Simulation summary

Within DFT (r2SCAN), V(Si) in quartz (SiO2) [No. 154] (charge -4) (remark: such values missed their lab check; an unsure alignment; the frozen core may make Si's shifts 10 to 20% too large) is found to have an initial-state Si 2p core-level binding-energy shift relative to the perfect crystal (single atom 1.9 Å from the defect center, lower value of the 2 inequivalent sites at that distance) of -3.17 eV, a Si 2p BE shift vs. defect-free bulk in the initial-state approximation (single atom 1.9 Å from the defect centre, higher-valued of 2 environments at this distance) of -2.62 eV, a Si 2p EB(defective) − EB(pristine) in the initial-state picture for an atom 3.6 Å from the defect centre of -4.23 eV, a Si 2p EB(defective) − EB(pristine) in the initial-state picture for an atom 4.1 Å from the defect centre of -2.39 eV, a Si 2p EB(defective) − EB(pristine) in the initial-state picture for an atom 4.4 Å from the defect centre of -3.14 eV and a Si 2p EB(defective) − EB(pristine) in the initial-state picture for an atom 5.2 Å from the defect centre of -2.40 eV.
In2O3 (Ia-3) doped with tin to 9.5×10²⁰ cm⁻³ (3.12% of the indium sites) (periodic array of neutral dopants, site beside 6 O, at the undoped r2SCAN lattice, site symmetry -3, no spin-orbit coupling) was studied in LAK on r2SCAN geometries (remark: not checked against measurements; another form is close in energy, and other methods may prefer it), where its free-electron density normalized to the dopant density (n/N_dop) equals 1.
O(P) in zinc blende GaP [No. 216] was studied in hybrid DFT (HSE06) (remark: this method missed its lab check on levels), where its zero-phonon transition energy for hole capture by the q = 0 defect equals 1.40 eV, its relaxation energy E_rel (hole capture, initial charge 0) equals 0.36 eV, its average vibrational quantum for hole capture by a center of charge 0 equals 20 meV, its lower-bound Huang-Rhys factor for capture of a hole by the defect with charge 0 equals 18.1, its classical hole capture barrier from the configuration coordinate diagram (initial charge 0) equals 0.75 eV and its emission peak energy for radiative hole capture in charge state 0 equals 1.04 eV.
Within rev-vdW-DF2, the reaction Ru(cyclo[C(CHCH3)CHCHCHCH])(EtCp)* → Ru(EtCp)* + cyclo[C(CHCH3)CHCHCHCH]* on Al-terminated RuAl(100) (remark: this method missed its lab check; a bond is so stretched that an adsorbate may be little more than its pieces) is found to have a barrier height from the adsorbed reactant to the transition state of 0.12 eV.
Within r2SCAN+rVV10, a free-standing (001) slab of polar orthorhombic (Pca21) HfO2 with 6 cation layers (polar axis c, 1×2 cell, with 2 × (OH⁻ added on the positive face and H⁺ added on the negative face), doped with 1 Ba for Hf and 1 O vacancy per 52 Å² cell, dopants in the outermost cation layer at the polarization's negative face) (remark: not checked against measurements; sensitive to the arrangement of H; the k-mesh can miss a band edge) is found to have an ionisation energy of the positively polarised face of 6.84 eV, an ionisation energy I of the surface with negative bound charge of 6.34 eV, an EA (positive polar face) of 2.42 eV, an electron affinity (negative polarization face) of 1.91 eV and a computed E_gap (counting any surface states) of 4.4 eV.
W(CO)6 on fluorinated wurtzite ZnO(10-10), surface F density 11.9 × 10¹⁴ cm⁻² (coverage 0.75 per nm², intact) was studied in ωB97M-V//r2SCAN+rVV10 (remark: not checked against measurements; the surface is metastable, as it has a lower form), where its adsorption energy, negative when adsorption is favourable equals -0.75 eV.
Within scalar-relativistic r2SCAN, an isolated pair of neutral B atoms (lowest electronic state found, the interaction energy over the bare nuclei's repulsion) (remark: not checked against measurements) is found to have a φ(r = 1.2 Å) of -0.00267 and a φ(r = 1.3 Å) of -0.00915.
Within r2SCAN+rVV10, the etch reaction Mo(s) + 2 Hacac(g) → Mo(acac)2(g) + H2(g) of solid Mo [Im-3m] is found to have an overall reaction energy per atom removed of 1.36 eV.
A Ga atom (neighbours O at 1.83, 1.83 and 1.87 Å; H at 1.62 Å; nearest metal Ga at 3.03 Å; 1.62 Å from the defect) at an O vacancy holding one H (charge -1; as H on metal; the missing O was bonded to 2 In and 1 Ga; nearest metals Ga at 1.8 Å, In at 2.2 Å, In at 2.5 Å, Ga at 3.2 Å and In at 3.5 Å) in low-density a-InGaZnO4 model with ρ = 5.24 g·cm⁻³ was studied in HSE06 ΔSCF on r2SCAN geometries (remark: not checked against measurements; a learned potential made the glass; metals trap two of the electrons, and in HSE06 such forms are almost never as stable as charge +1; includes a lasting rearrangement of the glass; without the cell's charged background, about 0.2 eV higher per unit of positive charge), where its ΔBE(Ga 2p) relative to the Ga mean in the defect-free film equals 0.18 eV.
The reaction N-H* + HfCp(OMe)3 → N-Hf(C5H5)(OMe)2* + MeOH (HfCp(OMe)3 = (cyclopentadienyl)trimethoxohafnium) on amorphous Si3N4 with 4.3 NH2 and 4.3 NH per 100 Å² of surface (1.16 nm² cell, gas at 10 Pa) was studied in transition-state theory on HSE06-D3(BJ)//r2SCAN+rVV10 (remark: r2SCAN+rVV10 missed its lab check on sticking probabilities; its edge-sharing tetrahedra may be unusually reactive; one patch of a glass that a learned potential made; the slab has a lower form), where its log10 of the net turnover frequency in s⁻¹ at 150 °C, neglecting competing reactions equals 2.1, its log10 of the net turnover frequency in s⁻¹ at 250 °C, neglecting competing reactions equals 0.7, its log10 of the net turnover frequency in s⁻¹ at 350 °C, neglecting competing reactions equals -0.3 and its log10 of the net turnover frequency in s⁻¹ at 450 °C, neglecting competing reactions equals -1.0.
CH3F adsorbed on Ru(0001) bearing a monolayer H overlayer in fcc hollows (coverage 0.99 per nm², intact) was studied in rev-vdW-DF2 (remark: not checked against measurements), where its adsorption energy, negative when adsorption is favourable equals -0.17 eV.
The etch step (*Si)2GeF2 → the surface without it + GeF2(g) (GeF2 leaving; once the site has reacted with 1 F2; Ge in place of the reacting Si atom) on F-terminated Si(100)-(2×1), one F per dimer atom (1.18 nm² cell) was studied in rev-vdW-DF2//r2SCAN+rVV10 (remark: r2SCAN+rVV10 missed its lab check on barriers), where its forward activation energy equals 1.60 eV, its reverse barrier from the adsorbed products equals 0.28 eV and its Ea,overall (largest rise from any state to a later one, incl. desorption) equals 1.75 eV.
Within PBEsol ΔSCF on r2SCAN+rVV10 geometries, a C atom (bonded to 3 C and Hf; one of 2 alike) of gaseous methoxo(methyl)bis(methylcyclopentadienyl)hafnium (Hf(MeCp)2Me(OMe)) (isolated molecule) (remark: its lab check passed, but lacked some of these elements) is found to have a C 1s core ionization energy (vacuum-level reference, calibrated using one measured peak) of 290.10 eV and a XPS chemical shift of C 1s vs. C bonded to 4 H in CH4(g) of -0.74 eV.
magnesium interstitial in amorphous Al2O3 (charge 0, mean over cells' lowest sites) was studied in DFT (r2SCAN) (remark: this method missed its lab check; a learned potential made the glass; charge or spin leaves the guest in some cells), where its d_min(Mg–X), X = any neighbouring atom equals 1.93 Å.
Within PBE0-D3(BJ), the gas-phase reaction Ge(vinyl)4 → GeH(vinyl)3 + C2H2 (remark: not checked against measurements) is found to have an enthalpy change of the reaction at 298 K of 185.7 kJ/mol and an entropy of reaction at 298 K and 1 bar of 137 J/(mol K).
Within r2SCAN on HSE06 geometries, N(O) in monoclinic ZrO2 (charge +2, spin 1/2, on the O site with 3 Zr at a mean 2.09 Å, about C1 symmetry, nucleus: Zr with 7 O at 2.07 to 2.30 Å, 3.13 Å from the atom with the most spin) (remark: the isotropic part lacks core polarization; in a test radical the isotropic part was over 25% off the all-electron value) is found to have a ⁹¹Zr anisotropic hyperfine coupling constant b (A∥ = a + 2b) of -1.84 MHz.
Within LC-ωPBE-D3(BJ)/SMD//B3LYP-D4 with no outer waters, the aqueous conversion of [WO(HO2)(H2O2)(O2)(OH)] (roughly pentagonal bipyramidal, singlet, ligand bound by 3 O and 2 OH, protonated at O and coordinated O ×2) to [WO(HO2)2(O2)(H2O)] (pentagonal bipyramidal, singlet, ligand bound by 4 O and 1 OH, protonated at O and coordinated O) (balanced by liquid water; ligand, in any protonation state: peroxide) (remark: not checked against measurements) is found to have a standard-state Gibbs free energy change (25 °C) of 3.9 kJ/mol.
Within transition-state theory on optB88-vdW//r2SCAN+rVV10, the reaction SiMe3(NMe2) → C5H14NSi* + H* (by C-H scission; SiMe3(NMe2) = (dimethylamino)trimethylsilane) on clean Co(0001) (0.84 nm² cell, gas at 10 Pa) (remark: r2SCAN+rVV10 missed its lab check on sticking probabilities) is found to have an Arrhenius activation energy referenced to the adsorbed state at 250 °C of 0.49 eV, a log10 of the first-order rate constant for reaction of the adsorbed species, in s⁻¹, at 250 °C of 9.1, a log10 of the reverse rate constant in s⁻¹ at 250 °C of 8.3 and a log10 of the reactive uptake coefficient at 250 °C of -0.8.
Within DFT (r2SCAN), a free-standing wire, 1.06 nm across and running along [100], of Nb [No. 229] (16 atoms per repeat) (remark: not checked against measurements; magnetic here, unlike the bulk, perhaps spuriously) is found to have a formation energy per atom relative to the parent bulk crystal at 0 K of 0.992 eV/atom and an energy relative to bulk, normalised to the nominal surface area (T = 0 K) of 2.30 J/m2.
Within DFT (r2SCAN), Ti at the fcc Cu Σ5 (210)[001] symmetric tilt GB (substituting for Cu 2.6 Å from the boundary plane, one solute atom per 0.86 nm²) (remark: this method missed its lab check) is found to have a segregation energy ΔE_seg from a bulk Cu substitutional site (negative if bound) of -0.15 eV.
Within ωB97M-V without VV10//ωB97X-D3(BJ), gaseous HfF4(NH3) (name: amminetetrafluorohafnium) (remark: not checked against measurements) is found to have an average static electronic dipole polarizability of 6.98 Å^3.
adsorbed CH2CHCHCH2 on Ir(111) was studied in detailed balance with unit sticking on RPBE//rev-vdW-DF2 (remark: the same calculation in rev-vdW-DF2 missed its lab check on binding energies), where its log10 k_des (s⁻¹) at 200 °C equals 8.5, its log10 k_des (s⁻¹) at 300 °C equals 10.3 and its log10 k_des (s⁻¹) at 400 °C equals 11.5.
Within r2SCAN+rVV10, Gd-substituted anatase TiO2 with 2 Gd on the Ti sublattice and 1 vacancy on the O sublattice per 16 f.u. (lowest arrangement found, stress-free, space group P1, the ideal anatase cell's axes a ≤ b) (remark: not checked against measurements; the anatase cell is probably only metastable; includes local shifts around the defects) is found to have a site-averaged Ti polar displacement δa of 0.010 Å, a b component of the average Ti polar displacement of 0.009 Å and an average c-axis polar displacement of titanium atoms of 0.038 Å.
A Ga atom (bonded to 4 O; 3.50 Å from the defect) at an O vacancy holding one H (charge +1; as H on metal; the missing O was bonded to 3 Ga; nearest metals Ga at 1.7 Å, Ga at 2.5 Å, Ga at 2.6 Å, Ga at 3.6 Å and Ga at 3.6 Å) in glassy Ga2O3 was studied in DFT (r2SCAN) (remark: such values missed their lab check; a learned potential made the glass; includes a lasting rearrangement of the glass), where its C_Q(⁷¹Ga) equals -36.4 MHz and its asymmetry parameter of the nuclear quadrupole interaction equals 0.48.